DFT results

crystal, case, functional, remark, result
reaction Ti(C6H6)* → Ti* + C6H6* on Si-terminated C54-TiSi2(111), -, harmonic transition-state theory on optB88-vdW//rev-vdW-DF2, "the same calculation in rev-vdW-DF2 missed its lab check on barriers; only an estimate, as no saddle converged", "log10 kf(200 °C) in s⁻¹ -1.6; log10 kf(300 °C) in s⁻¹ 1.0; log10 kf(400 °C) in s⁻¹ 2.9; 300 °C reverse rate constant per site at unit coverages, log10(k/s⁻¹) 11.8"
step in which adsorbed NH₃ and adsorbed Cl react to give adsorbed NH₂ and adsorbed HCl on Ir(111), -, harmonic transition-state theory on r2SCAN+rVV10//rev-vdW-DF2, the same calculation in rev-vdW-DF2 missed its lab check on barriers, "log10(kf/s⁻¹) at 200 °C, per site at unit coverages -7.3; log10(kf/s⁻¹) at 300 °C, per site at unit coverages -3.9; log10(kf/s⁻¹) at 400 °C, per site at unit coverages -1.5; 300 °C reverse rate constant per site at unit coverages, log10(k/s⁻¹) 8.5"
ring opening of adsorbed cyclo[C(CC)CCC(CH₃)(O)CHCH] to CH₃C(O)CHCHC(CC)CC* on Ru(101̄1), -, harmonic transition-state theory on optB88-vdW//rev-vdW-DF2, the same calculation in rev-vdW-DF2 missed its lab check on barriers, "log10 kf(200 °C) in s⁻¹ 4.5; log10 kf(300 °C) in s⁻¹ 6.1; log10 kf(400 °C) in s⁻¹ 7.2; 300 °C reverse rate constant, log10(k/s⁻¹) 3.0"
the reaction CF3C(O)CO* → CC(CF3)O* + O* on Rh(211), -, harmonic transition-state theory on optB88-vdW//rev-vdW-DF2, the same calculation in rev-vdW-DF2 missed its lab check on barriers, "log10 kf(200 °C) in s⁻¹ 5.1; log10 kf(300 °C) in s⁻¹ 6.4; log10 kf(400 °C) in s⁻¹ 7.4; 300 °C reverse rate constant per site at unit coverages, log10(k/s⁻¹) 2.3"
reaction MoO2(acac)2* → MoO2(CH3C(O)CC(CH3)O)(acac)* + H* on Mo(110), acac: acetylacetonate, harmonic transition-state theory on optB88-vdW//rev-vdW-DF2, the same calculation in rev-vdW-DF2 missed its lab check on barriers, log10 kf(200 °C) in s⁻¹ 6.9; log10 kf(300 °C) in s⁻¹ 7.9; log10 kf(400 °C) in s⁻¹ 8.7; log10 of the reactive sticking coefficient at 300 °C 0.0
the reaction CCCHCO* → CCHCC* + O* on Cu(111), -, harmonic transition-state theory on r2SCAN+rVV10//rev-vdW-DF2, the same calculation in rev-vdW-DF2 missed its lab check on barriers, "log10 kf(200 °C) in s⁻¹ -8.0; log10 kf(300 °C) in s⁻¹ -4.4; log10 kf(400 °C) in s⁻¹ -1.9; 300 °C reverse rate constant per site at unit coverages, log10(k/s⁻¹) 3.7"
H loss from adsorbed CH₃CH₂CH to give CH₃CH₂C* and H* on β-Mo₂N(001) with Mo/N termination, -, harmonic transition-state theory on RPBE//rev-vdW-DF2, -, "log10 kf(200 °C) in s⁻¹ 13.0; log10 kf(300 °C) in s⁻¹ 13.0; log10 kf(400 °C) in s⁻¹ 13.0; 300 °C reverse rate constant per site at unit coverages, log10(k/s⁻¹) 7.6"
CHCC(a) → CH(a) + C2(a) at the Si-terminated NiSi₂(111) surface, -, harmonic transition-state theory on r2SCAN+rVV10//rev-vdW-DF2, the same calculation in rev-vdW-DF2 missed its lab check on barriers; the surface itself rearranges; a much lower path may exist, "log10 kf(200 °C) in s⁻¹ -8.9; log10 kf(300 °C) in s⁻¹ -5.1; log10 kf(400 °C) in s⁻¹ -2.4; 300 °C reverse rate constant per site at unit coverages, log10(k/s⁻¹) 4.3"
the reaction CHNH2* → CNH2* + H* on Si-terminated IrSi(011) (axes b < a < c), -, harmonic transition-state theory on RPBE//rev-vdW-DF2, -, "log10 kf(200 °C) in s⁻¹ 3.4; log10 kf(300 °C) in s⁻¹ 5.3; log10 kf(400 °C) in s⁻¹ 6.6; 300 °C reverse rate constant per site at unit coverages, log10(k/s⁻¹) 4.3"
reaction Ni(EtCp)2* → Ni(EtCp)* + (EtCp)* on Ni/Si-terminated NiSi(111), -, harmonic transition-state theory on r2SCAN+rVV10//rev-vdW-DF2, "the same calculation in rev-vdW-DF2 missed its lab check on barriers; only an estimate, as no saddle converged", "log10 kf(200 °C) in s⁻¹ 7.8; log10 kf(300 °C) in s⁻¹ 8.5; log10 kf(400 °C) in s⁻¹ 9.1; 300 °C reverse rate constant per site at unit coverages, log10(k/s⁻¹) -18.4; log10 of the reactive sticking coefficient at 300 °C 0.0"
reaction Ta((CH3)3CN)(N(CH3)2)2* → Ta((CH3)3CN)(N(CH3)2)* + N(CH3)2* on Si-terminated TaSi2(10-12), -, harmonic transition-state theory on RPBE//rev-vdW-DF2, "the barrier may be too low, as DFT didn't follow the whole path", "log10 kf(200 °C) in s⁻¹ 13.0; log10 kf(300 °C) in s⁻¹ 13.1; log10 kf(400 °C) in s⁻¹ 13.0; 300 °C reverse rate constant per site at unit coverages, log10(k/s⁻¹) 5.9"
C–H bond cleavage in adsorbed cyclopentadienyl to give cyclo[CCHCHCHCH]* + H* on Al/Ni-terminated NiAl(110), -, harmonic transition-state theory on optB88-vdW//rev-vdW-DF2, "the same calculation in rev-vdW-DF2 missed its lab check on barriers; the barrier may be too low, as DFT didn't follow the whole path", "log10 kf(200 °C) in s⁻¹ 5.0; log10 kf(300 °C) in s⁻¹ 6.7; log10 kf(400 °C) in s⁻¹ 7.9; 300 °C reverse rate constant per site at unit coverages, log10(k/s⁻¹) 7.9"
the reaction Ta(HI)NI* → TaNI* + HI* on N-terminated ε-TaN(10-11), -, harmonic transition-state theory on rev-vdW-DF2, this method missed its lab check on barriers, "log10 kf(200 °C) in s⁻¹ 9.2; log10 kf(300 °C) in s⁻¹ 9.7; log10 kf(400 °C) in s⁻¹ 10.0; 300 °C reverse rate constant per site at unit coverages, log10(k/s⁻¹) 7.7"
decomposition of chemisorbed or physisorbed AlBr₂I to surface-bound AlBr₂ and I on Al/Sc-terminated Al₃Sc(111), -, harmonic transition-state theory on r2SCAN+rVV10//rev-vdW-DF2, the same calculation in rev-vdW-DF2 missed its lab check on barriers; the saddle has no imaginary mode on a rigid slab, "log10 kf(200 °C) in s⁻¹ 11.2; log10 kf(300 °C) in s⁻¹ 11.4; log10 kf(400 °C) in s⁻¹ 11.5; 300 °C reverse rate constant per site at unit coverages, log10(k/s⁻¹) 9.8; log10 of the reactive sticking coefficient at 300 °C 0.0"
reaction Ti(Cp)* → Ti* + (Cp)* on Al-terminated Al3Ti(110), -, harmonic transition-state theory on rev-vdW-DF2, this method missed its lab check on barriers, "log10 kf(200 °C) in s⁻¹ -12.5; log10 kf(300 °C) in s⁻¹ -8.0; log10 kf(400 °C) in s⁻¹ -4.9; 300 °C reverse rate constant per site at unit coverages, log10(k/s⁻¹) 8.9"
SiI₂N(CH₃)₂* dissociation to SiIN(CH₃)₂* + I* over the hexagonal MoSi₂(101̄1) surface with Si termination, -, harmonic transition-state theory on rev-vdW-DF2, this method missed its lab check on barriers, log10 kf(200 °C) in s⁻¹ 12.3; log10 kf(300 °C) in s⁻¹ 12.4; log10 kf(400 °C) in s⁻¹ 12.4
Cu(CH₃CH(CH₂)CH₃)* → Cu* + CH₃CH(CH₂)CH₃* on θ-CuAl₂(001) (Al termination), -, harmonic transition-state theory on optB88-vdW//rev-vdW-DF2, the same calculation in rev-vdW-DF2 missed its lab check on barriers, log10 kf(200 °C) in s⁻¹ 8.4; log10 kf(300 °C) in s⁻¹ 9.1; log10 kf(400 °C) in s⁻¹ 9.6
carbon-depositing step CCC* → C2* + C* on mixed aluminum/iridium-terminated IrAl(110), -, harmonic transition-state theory on rev-vdW-DF2, this method missed its lab check on barriers, "log10 kf(200 °C) in s⁻¹ -0.5; log10 kf(300 °C) in s⁻¹ 1.8; log10 kf(400 °C) in s⁻¹ 3.5; 300 °C reverse rate constant per site at unit coverages, log10(k/s⁻¹) 0.5"
the reaction TiCpNCl2* → TiNCl2* + (Cp)* on N/Ti-terminated TiN(100), -, harmonic transition-state theory on rev-vdW-DF2, this method missed its lab check on barriers, "log10 kf(200 °C) in s⁻¹ -6.0; log10 kf(300 °C) in s⁻¹ -2.7; log10 kf(400 °C) in s⁻¹ -0.5; 300 °C reverse rate constant per site at unit coverages, log10(k/s⁻¹) -4.3"
reaction Mo((CH3)3CN)2(N(CH3)2)* → Mo((CH3)3CN)(N(CH3)2)* + (CH3)3CN* on Si-terminated Mo3Si(110), -, harmonic transition-state theory on optB88-vdW//rev-vdW-DF2, the same calculation in rev-vdW-DF2 missed its lab check on barriers, "log10 kf(200 °C) in s⁻¹ 3.4; log10 kf(300 °C) in s⁻¹ 5.0; log10 kf(400 °C) in s⁻¹ 6.1; 300 °C reverse rate constant per site at unit coverages, log10(k/s⁻¹) -0.5"
step in which surface-bound Al(N(CH₃)₂)3 and CoCl₂ react to leave Al(N(CH₃)₂)3Cl and CoCl bound to the (110) face of CoAl terminated by aluminum and cobalt, -, harmonic transition-state theory on rev-vdW-DF2, "this method missed its lab check on barriers; the barrier may be far too high, as the path may not begin at the reactant's lowest pose", "log10(kf/s⁻¹) at 200 °C, per site at unit coverages -1.9; log10(kf/s⁻¹) at 300 °C, per site at unit coverages 0.5; log10(kf/s⁻¹) at 400 °C, per site at unit coverages 2.3"
splitting of COOH* into co-products CO* and OH* on the (111) face of nickel, -, harmonic transition-state theory on rev-vdW-DF2, this method missed its lab check on barriers, "log10 kf(200 °C) in s⁻¹ 9.2; log10 kf(300 °C) in s⁻¹ 10.0; log10 kf(400 °C) in s⁻¹ 10.5; 300 °C reverse rate constant per site at unit coverages, log10(k/s⁻¹) 0.1"